Computed values

Crystal, Space group, Functional, Result
Rb2GdF6, P-62m, DFT-r2SCAN, interband ε2 (0.5 eV) 7.1; interband ε2 (0.75 eV) 4.1; interband ε2 (1 eV) 2.1; interband ε2 (1.25 eV) 0.94; interband ε2 (1.5 eV) 0.10; interband ε2 (2 eV) 0.03
Ba₂Ir₂GaSn₃, Cm, DFT-r2SCAN, interband ε2 (0.5 eV) 52; interband ε2 (0.75 eV) 44; interband ε2 (1 eV) 22; interband ε2 (1.25 eV) 19; interband ε2 (1.5 eV) 15; interband ε2 (2 eV) 11
V4W3Cr2, C2/m, DFT-r2SCAN, interband ε2 (3 eV) 22; interband ε2 (5 eV) 18
TiNbMn₄, R3m, DFT-r2SCAN, interband ε2 (3 eV) 20; interband ε2 (5 eV) 9.6
YAu₁₁Ga, C2/m, DFT-r2SCAN, interband ε2 (3 eV) 9.3; interband ε2 (5 eV) 5.1
LaRuAsN, P4/nmm, DFT-r2SCAN, interband ε2 (3 eV) 9.3; interband ε2 (5 eV) 8.5
Pd4Au2Bi3, C2/m, DFT-r2SCAN, interband ε2 (3 eV) 14; interband ε2 (5 eV) 6.6
LiSrGe2, Pnma, DFT-r2SCAN, interband ε2 (3 eV) 13; interband ε2 (5 eV) 7.5
Ti₂V₂Ru, I4/mmm, DFT-r2SCAN, interband ε2 (3 eV) 20; interband ε2 (5 eV) 10
Sc₄BiSb₂Se, P2/m, DFT-r2SCAN, interband ε2 (0.5 eV) 6.4; interband ε2 (0.75 eV) 7.9; interband ε2 (1 eV) 9.4; interband ε2 (1.25 eV) 10; interband ε2 (1.5 eV) 11; interband ε2 (2 eV) 12
CuInTe2, Pmn21, r2SCAN+rVV10, interband ε2 (3 eV) 9.1; interband ε2 (5 eV) 8.6
Cu₃Al, P4/mmm, DFT-r2SCAN, interband ε2 (3 eV) 12; interband ε2 (5 eV) 6.8